When O on C's site next to Ti on Si's site in 4H-SiC in P63mc (4H polytype, charge 0, Cs symmetry, atom: the defect's O, with 2 Si and 1 Ti as neighbours) is calculated with HSE06 at r2SCAN's lattice (remark: the ground state's spin is unsure), the Einstein wavenumber ν̃_E in the stiffest direction with the remaining atoms held fixed is 740 cm⁻¹.
When a Te–B defect pair (Te(Si)–B(Si)) in diamond cubic silicon (charge 0, Cs but nearly C3v symmetry, atom: the defect's B, with 3 Si and 1 Te as neighbours) is calculated with r²SCAN (remark: a nearby empty level may soften the modes too much), the Einstein wavenumber ν̃_E in the stiffest direction with the remaining atoms held fixed is 594 cm⁻¹, the ν̃_E (intermediate-stiffness axis, all other atoms fixed) is 581 cm⁻¹ and the lowest vibrational wavenumber from the single-atom partial Hessian (all other atoms frozen) is 371 cm⁻¹.
When C on O's site next to Ge on Si's site in α-quartz SiO2 in P3221 (charge 0, C1 symmetry, atom: the defect's C, with 1 Si and 1 Ge as neighbours) is calculated with r²SCAN, the Einstein wavenumber ν̃_E in the stiffest direction with the remaining atoms held fixed is 967 cm⁻¹, the ν̃_E (intermediate-stiffness axis, all other atoms fixed) is 454 cm⁻¹ and the lowest vibrational wavenumber from the single-atom partial Hessian (all other atoms frozen) is 284 cm⁻¹.
We ran RPBE at r2SCAN's lattice on a substitutional P impurity at the N site in β-silicon nitride (charge +2, C3 symmetry, atom: the defect's P, with 1 N and 3 Si as neighbours) and found that its Einstein wavenumber ν̃_E in the stiffest direction with the remaining atoms held fixed is 500 cm⁻¹.
When a vacancy–Si defect pair (Vac(O)–Si(Hf)) in monoclinic hafnium dioxide in P2_1/c (charge -1, at a 3-fold site of O, C1 symmetry, atom: the defect's Si, with 2 O and 1 Hf as neighbours) is calculated with PBEsol at r2SCAN's lattice, the Einstein wavenumber ν̃_E in the stiffest direction with the remaining atoms held fixed is 447 cm⁻¹.
We ran r²SCAN on Mo on In's site next to interstitial O in bixbyite In2O3 in Ia-3 (charge +3, C1 symmetry, atom: the defect's O, with 1 O, 1 Mo and 1 In as neighbours) (remark: the defect has a further local mode, which wasn't calculated) and found that its Einstein wavenumber ν̃_E in the stiffest direction with the remaining atoms held fixed is 710 cm⁻¹, its ν̃_E (intermediate-stiffness axis, all other atoms fixed) is 503 cm⁻¹ and its lowest vibrational wavenumber from the single-atom partial Hessian (all other atoms frozen) is 305 cm⁻¹.
We ran r²SCAN on a Hf–C defect pair (Hf(Al)–C(O)) in α-aluminium oxide in R-3c (charge -1, C1 symmetry, atom: the defect's C, with 3 Al and 1 Hf as neighbours) and found that its Einstein wavenumber ν̃_E in the stiffest direction with the remaining atoms held fixed is 1000 cm⁻¹, its ν̃_E (intermediate-stiffness axis, all other atoms fixed) is 848 cm⁻¹ and its lowest vibrational wavenumber from the single-atom partial Hessian (all other atoms frozen) is 609 cm⁻¹.